Simulation summary

- TlHg2PdBr8 [P-1]: r²SCAN+rVV10 effective mass of electrons in the layer plane 2.1 m0, electron effective mass m_n* (density of states) 6.5 m0, N_C (300 K) 4.1e+20 cm^-3, energy separation to the next conduction band of the same spin 0.66 eV, m_h 3.8 m0, in-plane hole effective mass 3.3 m0
- BaMg4AuZn2 [R-3m]: r2SCAN meta-GGA L* (CIELAB colour) 89, CIELAB red-green coordinate a* -3, colour coordinate b* 0.00, C* value in CIELAB color space 3
- AgMgCo2F8 [Amm2]: r²SCAN+U shifted to the HSE06 gap calculated E_onset − E_g 0.00 eV, photon energy hν at the 10 per micron onset of direct absorption 0.89 eV, α_dir(589 nm) 4.9 per μm, maximum theoretical PV efficiency for a 0.5-micrometer-thick absorber (direct absorption only) 21.0 %
- MgPaPuO6 [P-31c]: r2SCAN meta-GGA electron effective mass m_n* (density of states) 37 m0, N_C (300 K) 5.7e+21 cm^-3, energy separation to the next conduction band of the same spin 0.00 eV, opposite-spin CB edge relative to the overall CB minimum 0.36 eV, m_h 4.5 m0, density of states effective mass of holes 4.0 m0
- C16H19NO2S [P-1]: r²SCAN+rVV10 mean net atomic charge of C from Bader analysis -0.01 e, mean net atomic charge of H from Bader analysis 0.06 e, mean net atomic charge of O from Bader analysis -1.39 e, mean net atomic charge of N from Bader analysis -1.40 e, mean net atomic charge of S from Bader analysis 3.12 e
- Tl4PaNp3O12 [R-3]: r²SCAN+U formation energy from the elements -2.64 eV atom⁻¹
- CaPdSn3 [I4mm]: r2SCAN meta-GGA number of electrons in occupied 4d states per Pd atom 9.4, palladium 4d band centre (filled states only, Fermi level at zero) -3.73 eV, number of electrons in occupied 5s states per Sn atom 1.5, tin 5s band centre (filled states only, Fermi level at zero) -7.34 eV, number of electrons in occupied 5p states per Sn atom 2.8, tin 5p band centre (filled states only, Fermi level at zero) -3.25 eV
- Ta2IrB2 [P4/mbm]: r2SCAN meta-GGA shortest B–B bond length 1.88 Å, nearest-neighbour bond length d(Ir–B) 2.30 Å, nearest-neighbour bond length d(Ta–B) 2.48 Å